First-principles data

crystal & symmetry & case & functional & result \\
\hline
rhombohedral Al$_4$HfZrC$_5$ & R3m, #160 & uniaxial strain ∥ [11$\bar{2}$0]: -0.75% & AM05 & theoretical E$_{gap}$ 0.00 eV \\
cubic GaRu$_2$Al & Fm$\bar{3}$m, #225 & - & r²SCAN & second-order elastic constant C$_{44}$ 134.2 GPa; polycrystalline Poisson's ratio ν (Hill average) 0.285; longitudinal wave velocity of the polycrystalline aggregate 6.359 km s⁻¹; isotropic aggregate V$_S$ 3.486 km s⁻¹; elastic Debye temperature θ$_D$ 487.7 K \\